Calculated properties

Within GGA-PBE, a freestanding sheet of ZrTiSe$_{4}$ (zirconium titanium selenide) is found to have a work function of 5.32 eV.
The (11-20) surface of Al2AsSb (space group R3m) (12.7 Å film) was studied in GGA-PBEsol, where its ionization energy equals 4.98 eV.
Within HSE06@PBE, a (100)-oriented surface of Al$_{3}$PAs$_{2}$ (space group I$\bar{4}$m2, tetragonal) (film 10.0 angstroms in thickness) is found to have an electron affinity of 4.29 eV.
A neutral S interstitial in 2H-SnS2 (space group P-3m1) (under +1% of biaxial strain in the (0001) plane, 27-atom cell, Sn-rich) was studied in SevenNet-0+D3(BJ) (machine-learned potential), where its defect formation energy equals 1.64 eV.
When undoped SiO2 (phase not stated) is measured, the band gap is 9.0 eV (300 K). Within HSE, a neutral Si vacancy in alpha-cristobalite SiO2 (space group P41212) (24-atom cell) is found to have a computed widest gap near the Fermi level of 3.720 eV, a computed gap between filled and empty levels of 2.141 eV, a net spin moment of the cell of 4 μB and a largest spin moment on one atom of 0.837 μB.
Substitutional sulfur on the nitrogen site (S$_{\mathrm{N}}$) (next to 3 Ge) in Ge$_{3}$Si$_{3}$N$_{8}$ (space group P$\bar{6}$, hexagonal) (site fraction 1/16) was studied in MS2 (remark: doubtful: it includes the strain energy of another functional's geometry), where its substitution energy equals 3.46 eV.
Within LDA, a freestanding sheet of Sb$_{2}$Te$_{3}$ is found to have an ionization energy of 5.10 eV.
A (110)-oriented surface of WGeSi (space group I4mm, tetragonal) (film 18.4 angstroms in thickness) was studied in SevenNet-0 (machine-learned potential), where its surface energy equals 0.94 J/m2.